Calculated properties

a-InGaZnO4 obtained at a quenching rate of 3 K ps⁻¹, O atom (bonded to 2 Ga and 1 Zn at 1.84 to 1.97 Å), sample 5, generated by quenching, no defect introduced | HSE06 on r2SCAN geometries (remark: such values missed their lab check; a learned potential made the glass) | ¹⁷O NMR quadrupolar coupling parameter C_Q: -5.13 MHz
gaseous HfF4(NHMe2)⁻, doublet, anion of: (dimethylamine)tetrafluorohafnium | ωB97X-D3(BJ) (remark: the ion is at best metastable) | zero-point energy: 2.789 eV
bare, unpassivated (0001) surface of the α polymorph of Al2O3, Al atom (bonded to 3 C, and to 3 O of the surface) of intact adsorbed AlMe3, adsorption density 0.73 nm⁻² | PBEsol ΔSCF on r2SCAN+rVV10 geometries (remark: not checked against measurements; at best metastable, as a reacted form is lower) | ΔBE(Al 2p3/2) vs. Al bonded to 3 C in AlMe3(g): 0.31 eV
neutral Ar atom interacting with a neutral Pb atom in vacuum, lowest state found, E_int/Vnn, with Vnn the nuclear repulsion energy | scalar-relativistic r2SCAN (remark: not checked against measurements) | screening function χ at an internuclear separation of 0.7 Å: 0.0235 | screening function χ at an internuclear separation of 0.8 Å: 0.0164 | screening function χ at an internuclear separation of 0.9 Å: 0.0117
Si–F cleavage through HF-assisted water attack on SiH3-F in aqueous solution, microsolvated by 3 extra waters, 1 mol/L etchant, associative route | DLPNO-CCSD(T)/CBS//B3LYP-D4 plus ωB97M-V/SMD solvation (remark: this method missed its lab check; the change with temperature is unreliable) | log10 k (Eyring, per bond, k in s⁻¹, 80 °C, 1 M etchant): 0.4
adsorbate-free Ru(0001), C atom (bonded to H, 2 C and Ru, and to 2 Ru of the surface) of intact adsorbed (benzene)(1,3-cyclohexadiene)ruthenium, adsorption density 0.99 nm⁻² | r2SCAN ΔSCF on r2SCAN+rVV10 geometries (remark: its lab check passed, but had no case like this; partly dissociated, with a bond stretched by over 18%; at best metastable, as a reacted form is lower) | BE(C 1s) relative to the Fermi edge with single-line experimental calibration: 284.65 eV
otherwise H-passivated (110) surface of Si, band of the Si-H stretch of SiH bonded to Ge and two Si (one mode per cell) at the reacting site after the step Cl* + H* → HCl(g) (at two bonded surface atoms (Ge-Cl and Ge-H)), computational cell 1.3 nm² in area | PBEsol (remark: not checked against measurements; the product may have lower forms) | IR intensity per cell with the field normal to the surface: 6.6 km/mol
MoP [P-6m2], freestanding 2.39-nm-thick (0001)-oriented thin film, 15 atomic planes, both outermost planes Mo, [1-100] transport at 300 K | r2SCAN (remark: not checked against measurements) | width-normalised Sharvin conductance GSh/W: 18.1 G₀/nm | G_ballistic/A: 0.590 ×10¹⁵ S/m² | ballistic conductance per unit area normalised by its bulk value: 0.993 | (σ/τ)/(σ/τ)_bulk at equal constant τ: 0.660
indium zinc oxide (amorphous, 1 In per 2 Zn), O atom (neighbours Zn at 1.99 Å (which has 4 O), In at 2.09 Å (5 O), In at 2.18 Å (6 O)), sample 1, generated by quenching, no defect introduced | HSE06 ΔSCF on r2SCAN geometries (remark: not checked against measurements; a learned potential made the glass) | core-electron binding energy shift ΔCEBE of O 1s from the O mean in the defect-free film: -0.41 eV
Cl_Si at the coincidence interface of B20 CoSi(001) with O-terminated α-quartz SiO2(0001), on the most loosely packed Si site, 1.54 nm²/solute, 8:7 matched surface cells, rotated 0°, SiO2 strained by 2.9%/1.8% | r2SCAN (remark: not checked against measurements; an idealized interface, with no sites tried inside the SiO2; the partner has distorted; the host has moments that may be an artifact; the interface was relaxed in a higher electronic state; the solute relaxes over 1 Å off that site) | energy of the segregated solute minus that of the solute on a substitutional site in bulk CoSi: -4.95 eV
surface reaction CH3C(N)NCH(CH2)CH2_ads → CH3C(N)NCH(CH)CH2_ads + H_ads on CoAl(110), Al/Co termination | RPBE//rev-vdW-DF2 (remark: not checked against measurements) | reaction energy relative to isolated adsorbed species, without coadsorbate interactions: -0.09 eV
a-InGaZnO (In:Ga:Zn = 2:1:1), Ga atom (bonded to 4 O; 3.52 Å from the defect) at interstitial H (charge +1; as a hydroxyl; nearest metals Ga at 2.3 Å, In at 2.4 Å, Ga at 2.5 Å, Ga at 2.8 Å and In at 3.0 Å) | LAK on r2SCAN geometries (remark: such values missed their lab check; a learned potential made the glass) | nuclear quadrupole coupling constant C_Q of ⁷¹Ga: -20.3 MHz
CoSi2 [Fm-3m], solute Al atoms, Δμi ≤ 0 and vacancy E_f ≥ 0 as the only bounds on the rich limits, no limits from other compounds | optB86b-vdW on r2SCAN geometries (remark: the same calculation in r2SCAN missed its lab check; this route is in doubt) | equilibrium Ea for Si-vacancy-assisted diffusion from the ground-state site, Co-rich: 3.16 eV | activation energy for Si-vacancy-mediated diffusion at equilibrium under Si-rich conditions, referenced to the most stable site: 3.83 eV
aqueous cleavage of the Si-N bond of Si(NH2)2F-NHSiH3 (a cluster model of silicon nitride) by NH2OH (by its O), microsolvated by 3 extra waters, 1 mol/L etchant, associative route | ωB97M-V/SMD//B3LYP-D4 (remark: this method missed its lab check) | ΔE_elec of the adduct intermediate Int3 vs. separated reactants: -98.6 kJ/mol | ΔEel(TS4, H transfer) vs. separated reactants: -55.6 kJ/mol | ΔE_elec of adduct IM4 relative to the isolated reactants: -60.2 kJ/mol | electronic energy of the fifth transition state relative to the separated reactants (Si-O forms): -30.9 kJ/mol | electronic energy change from the separated reactants to the fifth intermediate (an adduct): -110.2 kJ/mol | electronic energy of the sixth transition state relative to the separated reactants (H transfer): -62.5 kJ/mol
α-cristobalite SiO2(101) with 4.9 Q³ silanols/nm², Hf atom (in C12H16HfN; bonded to N and 10 C, and to O of the surface) of the adsorbed product of the step O-Hf(MeCp)2(OMe)* + NH3 → O-Hf(MeCp)2(NH2)* + MeOH (earlier: Hf(MeCp)2Me(OMe) binds at O-H and loses Me as CH4), adsorption density 0.61 nm⁻² | HSE06 ΔSCF on r2SCAN+rVV10 geometries (remark: not checked against measurements; the product may have lower forms; less sure for a transition metal in a compound) | core-level Hf 4f7/2 binding-energy shift (relative to Hf bonded to O and 11 C in gaseous Hf(MeCp)2Me(OMe)): 0.80 eV
amorphous SiOCN (hydrogen content 11 at.%, cell composition Si40O40N18C10H14), reaction Si-O + HF → Si-F + H-O of one molecule with one Si-O bond, attack on Si bonded to 3 O and 1 N, cleaving one typical 1.62 Å bond to O that bridges 2 Si at 120° | transition-state theory on r2SCAN+rVV10 (remark: not checked against measurements; the glass is a bond-switching model; the attacked bond doesn't fully break; a higher saddle may lie on the way; no tunnelling or back reaction) | log₁₀ A (pre-exponential factor A in s⁻¹, with zero-point correction, 25 °C): 12.3 | log10 of the reaction rate constant k in s⁻¹ at 400 °C, starting from the molecular precursor state beside the bond: 0.2 | log10 of the reaction rate per bond in s⁻¹ at 400 °C, in equilibrium with the gas at 1 bar: -2.9 | log₁₀ A (pre-exponential factor A in s⁻¹, with zero-point correction, 400 °C): 11.8 | log10 of the reaction rate constant k in s⁻¹ at 900 °C, starting from the molecular precursor state beside the bond: 5.0 | log10 of the reaction rate per bond in s⁻¹ at 900 °C, in equilibrium with the gas at 1 bar: 0.6